{"formula": "N_O near the a-SiO2/a-InGaZnO4 interface", "case": "6.5 Å from interface 1 on the amorphous InGaZnO4 side", "xc": "TASK", "remark": "one site in one model; a metastable level in HSE06; the glass itself may hold the carrier; includes a wider rearrangement of the stack; its depth differs with its charge; the same calculation in HSE06 missed its lab check", "(+2/+1) charge transition level above the VBM of amorphous InGaZnO4 [eV]": 1.54, "(+1/0) charge transition level above the VBM of amorphous InGaZnO4 [eV]": 0.87}